First-principles data

Formula & Symmetry & Case & Functional & Remark & Result \\
\hline
amorphous In-Ga-Zn oxide (In:Ga:Zn = 4:2:3) & - & O atom (bonded to 1 In, 1 Ga and 2 Zn at 1.84 to 2.41 Å), defect-free, quenched sample 1 & r2SCAN with semicore states & such values missed their lab check; a learned potential made the glass; the sign means little, as η is near 1 & quadrupole coupling C_Q of ¹⁷O -2.95 MHz \\
clean Ru(0001) & - & tris(dimethylamino)silane adsorbed, surface cell area 1.01 nm² & r2SCAN+rVV10 & - & molecular adsorption energy (negative if bound) -2.13 eV \\
NH2/OH/NH-terminated amorphous Si2N2O (1.7, 3.4 and 3.4 groups/nm², respectively) & - & reaction N-H* + PCl3 → N-PCl2* + HCl, surface cell area 1.18 nm² & rev-vdW-DF2//r2SCAN+rVV10 & not checked against measurements; its edge-sharing tetrahedra may be unusually reactive; one patch of a glass that a learned potential made; the slab has a lower form & reaction energy (from the separated reactants to the separated products) -0.15 eV \\
zinc-blende AlP & F-43m & H on P's site, neutral, H relaxed off the site, like an interstitial beside a vacancy & r2SCAN + T-matrix and Boltzmann transport & this method missed its lab check & threshold defect concentration (lowering the lattice thermal conductivity at 300 K by 10%) 3.5e+18 cm⁻³; threshold defect concentration (lowering the lattice thermal conductivity at 300 K by 50%) 4.7e+19 cm⁻³ \\